Q: What does r2SCAN give for orthorhombic K<sub>2</sub>AgSb in Cmcm (uniaxial strain ε = -0.75% along [100])?
A: The static dielectric constant κ is 10.7.

Q: What does PET-OMat-S (machine-learned potential) give for rhombohedral Pb<sub>2</sub>CdSn<sub>2</sub>S<sub>5</sub> in R-3m?
A: The bulk modulus B is 55 GPa.

Q: What does r2SCAN give for monoclinic TiHfTaGe<sub>6</sub> in P2 (1.5 GPa)?
A: The unit-cell edge length a is 4.960 angstrom, the b lattice parameter is 6.832 angstrom, the c is 4.970 angstrom, the volumetric mass density is 9.574 g/cm^3, the mean nearest-neighbor separation is 2.667 angstrom and the minimum distance from Ta to its nearest neighbors is 2.686 angstrom.

Task: estimate the HSE06 result for orthorhombic ZnPt<sub>2</sub>In in Pmm2 (under biaxial strain of -0.5% in the (010) plane).
Answer: average volume per atom 16.0 Å³/atom

Task: estimate the PET-OMAD-S (machine-learned potential) result for BeZn2STe2 in P63mc (-3% biaxial strain in the (11-20) plane).
Answer: average volume per atom 22.3 Å³/atom

Task: estimate the SevenNet-l3i5 (machine-learned potential) result for SrPd2Al in P63/mmc.
Answer: Hill shear modulus 22.18 GPa, modulus of elasticity (Hill average) 59.71 GPa, elastic stiffness constant C<sub>11</sub> 112.4 GPa, elastic stiffness constant C<sub>12</sub> 60.52 GPa, elastic stiffness constant C<sub>13</sub> 44.06 GPa and elastic stiffness constant C<sub>33</sub> 77.46 GPa

Task: estimate the r2SCAN result for rhombohedral In<sub>2</sub>Ga<sub>3</sub>P<sub>2</sub>Sb<sub>3</sub> in R3m.
Answer: average volume per atom 27.7 Å³/atom

Task: estimate the HSE06 result for orthorhombic Ga<sub>2</sub>Al<sub>3</sub>P<sub>3</sub>As<sub>2</sub> in Imm2 (same cell size and shape as Ga<sub>2</sub>Al<sub>3</sub>P<sub>3</sub>Sb<sub>2</sub>).
Answer: calculated electronic band gap 2.08 eV